DFT results

* Cr2W2O9 (Pmmn): r2SCAN net spin moment 0.00 μ_B/atom
* K7 P3 (P6₃/mmc): evGW0 from r2SCAN minimum vertical QP gap in eigenvalue-only self-consistent GW with fixed W (evGW0) 0.99 eV
* Ag2 Ge1 Hg1 Te4 (I4̄2m): r2SCAN+rVV10 bulk modulus 46 GPa
* ErMnO3 (Pnma): a test of r2SCAN+U's magnetic order (no splitting calculated) average altermagnetic splitting ⟨ΔE⟩ from HSE06 0.000 eV
* Cr3 N8 Th4 (I4/mmm): PBEsol bulk modulus 225 GPa
* LiCr3N4 (P63/mmc), no spin: r2SCAN formation energy from the elements -0.57 eV/atom
* D88 V₅Si₃: PBEsol net spin moment 0.00 μ_B/atom
* Nb1 Se1 (P1̄), spin-unpolarized: r2SCAN+rVV10 average volume per atom 19.4 Å^3/atom